- wurtzite beryllium telluride, carriers: holes: a thermal average over PBEsol's bands (fitted to HSE06's, with spin-orbit coupling) hole transport effective mass m*σ from HSE06 bands 0.388 m_0